Calculated properties

Q: What does LDA give for LaSc2S4I in P4/mmm (-1% uniaxial strain along [100])?
A: The ΔE vs. the undeformed cell is 0.441 meV atom⁻¹ and the uniaxial normal stress (compression negative) is -0.475 GPa.

Q: What does PBEsol give for MoCoSi in F-43m?
A: The lowest zone-center optical phonon frequency (negative if imaginary) is 276.2 cm^-1.

Q: What does SCAN give for VNb2CN2 in No. 156 (remark: doubtful: it includes the strain energy of another functional's geometry)?
A: The formation energy from the elements is -1.0 eV per atom.

Task: estimate the LDA result for InGa4ScN6 in No. 8 (constrained to the InGa4AlN6 lattice).
Answer: calculated electronic band gap 1.9 eV

Q: What does PBE give for MgCu5S6 in No. 8?
A: The V/N is 19 Å³/atom.

Task: estimate the rigid-ion Morse (force field) result for Ba2TiSnO6 in P4mm (+2% biaxial strain in the (001) plane) (remark: doubtful).
Answer: V/N 14 Å³/atom

Q: What does PBEsol give for Ta2O5 (tantalum pentoxide) in No. 55?
A: The energy relative to the Pmmn phase is 94.33 meV atom⁻¹.

Q: What does PET-OMat-S (machine-learned potential) give for P2WO8 in Pnnm?
A: The V/N is 14 Å³/atom.

Q: What does PBE+D3(BJ) give for wurtzite aluminum nitride in No. 186 (remark: doubtful: it includes the strain energy of another functional's geometry)?
A: The energy relative to the P63/mmc phase is -93.15 meV atom⁻¹.

Q: What does r²SCAN give for ScGaO3 in No. 62 (uniaxially strained by -0.75% along [001])?
A: The calculated min. direct gap is 4.815 eV.

Q: What does HSE06 give for Ba3ZrTi2O9 in No. 123?
A: The calculated min. direct gap is 3.270 eV.

Task: estimate the PET-OMat-S (machine-learned potential) result for MnFe2PdNi8 in No. 99.
Answer: V/N 12 Å³/atom

Task: estimate the PBE result for NbMo in No. 65.
Answer: mean density of states in a window of roughly ±0.2 eV centred on E_F 0.600 states/eV per atom and ⟨v_F⟩ 7.831 10⁵ m/s

Task: estimate the MACE-MPA-0 (machine-learned potential) result for rutile tin dioxide in No. 136 (+0.8% (001) biaxial strain).
Answer: ΔE vs. the undeformed cell 1.298 meV atom⁻¹ and half-trace of the in-plane stress tensor (compression negative) 2.050 GPa

Q: What does PBEsol give for hcp palladium in No. 194?
A: The mean density of states in a window of roughly ±0.2 eV centred on E_F is 2.362 states/eV per atom.

Q: What does PBE give for CuAu-ordered Ga0.5Al0.5N?
A: The static dielectric constant ε_0 is 10.

Q: What does PET-MAD-S 1.6 (machine-learned potential) give for Hf2S3O in No. 4 (+2.4% (001) biaxial strain)?
A: The ΔE vs. the undeformed cell is 11.97 meV atom⁻¹ and the half-trace of the in-plane stress tensor (compression negative) is 4.150 GPa.

Q: What does CHGNet 0.3.0 (machine-learned potential) give for ordered In0.75Ga0.25N in No. 6 (applied [010]–[100] shear of +1.2%)?
A: The lowest zone-center optical phonon frequency (negative if imaginary) is 68.65 cm^-1.

Task: estimate the LDA result for SiC3 in Pmm2.
Answer: mean density of states in a window of roughly ±0.2 eV centred on E_F 0.052 states/eV per atom

Task: estimate the PBE result for CsCl-type PdCu (remark: doubtful).
Answer: mean density of states in a window of roughly ±0.2 eV centred on E_F 0.676 states/eV per atom

Q: What does PBEsol give for ScBa2TaO6 in No. 25 (remark: doubtful: it includes the strain energy of another functional's geometry)?
A: The formation energy from the elements is -3.2 eV per atom.

Q: What does PBEsol give for cubic cesium lead fluoride in No. 221 (uniaxially strained by -1.5% along [001])?
A: The conduction-band effective mass is 0.40 mₑ.

In experiments on ZrSe2 (P-3m1), the density is 5.47 g/cm³.
Q: What does r²SCAN give for ZrSe2 (zirconium diselenide) in No. 29?
A: The D_calc is 5.903 g cm⁻³, the average nearest-neighbor distance is 2.656 angstrom, the lattice parameter along the a axis is 6.732 angstrom, the unit-cell edge length b is 6.423 angstrom, the unit cell dimension c is 6.483 angstrom and the minimum nearest-neighbour distance for Zr is 2.606 angstrom.

Q: What does revTPSS give for TiRuO3 in No. 148 (remark: doubtful: it includes the strain energy of another functional's geometry)?
A: The formation energy from the elements is -1.9 eV per atom.